Within r²SCAN, the (112) face of NdNiIn4 in Cmcm (remark: on (112), O next to Nd, H to Nd and Ni) is found to have a ΔE‡_diss(H2O*, r²SCAN) of 0.54 eV and an E_TS for H2O dissociation in r2SCAN of -0.267 eV. The (111) face of Li2InBi in Fm-3m was studied in r²SCAN (remark: on (111), O next to Li, H to Bi), where its ΔE‡_diss(H2O*, r²SCAN) equals 0.66 eV, its H2O dissociated-state energy with the fragments next to each other (r2SCAN meta-GGA) equals -0.45 eV and its E_TS for H2O dissociation in r2SCAN equals -0.063 eV. Within r²SCAN, the (111) face of SmTl3 in Pm-3m (remark: on (111), O next to Sm, H to Sm and Tl) is found to have a ΔE‡_diss(H2O*, r²SCAN) of 0.92 eV, a r²SCAN barrier height E_b for dissociative chemisorption of gaseous H2O of 0.13 eV, a H2O dissociated-state energy with the fragments next to each other (r2SCAN meta-GGA) of -0.75 eV and an E_TS for H2O dissociation in r2SCAN of 0.128 eV. Within r²SCAN, the (110) face of B2 CoBe (remark: on (110), nearest to Be) is found to have a ΔE‡_diss(H2O*, r²SCAN) of 0.46 eV, an E_TS for H2O dissociation in r2SCAN of -0.19 eV and a H2O dissociated-state energy with the fragments next to each other (r2SCAN meta-GGA) of -2.11 eV. The (001) face of Dy3Rh2Ga9 in Immm was studied in r²SCAN (remark: on (001), O next to Dy, H to Dy and Ga), where its ΔE‡_diss(H2O*, r²SCAN) equals 0.40 eV, its H2O dissociated-state energy with the fragments next to each other (r2SCAN meta-GGA) equals -1.68 eV and its E_TS for H2O dissociation in r2SCAN equals -0.562 eV. Within r²SCAN, the (110) face of MgZr8 in I4/mmm (remark: on the Zr side of (110), next to Zr) is found to have a ΔE‡_diss(H2O*, r²SCAN) of 0.13 eV, a H2O dissociated-state energy with the fragments next to each other (r2SCAN meta-GGA) of -3.08 eV and an E_TS for H2O dissociation in r2SCAN of -0.743 eV. The (110) face of BeGeSb2 in I-42d was studied in r²SCAN (remark: on (110), O next to Be, H to Sb), where its ΔE‡_diss(H2O*, r²SCAN) equals 0.65 eV, its H2O dissociated-state energy with the fragments next to each other (r2SCAN meta-GGA) equals -0.75 eV and its E_TS for H2O dissociation in r2SCAN equals -0.457 eV. Within r²SCAN, the (001) surface of Sc3Co2Ga9 in Immm (remark: on (001), O next to Sc, H to Ga and Sc) is found to have a ΔE‡_diss(H2O*, r²SCAN) of 0.55 eV, a H2O dissociated-state energy with the fragments next to each other (r2SCAN meta-GGA) of -1.43 eV and an E_TS for H2O dissociation in r2SCAN of -0.418 eV.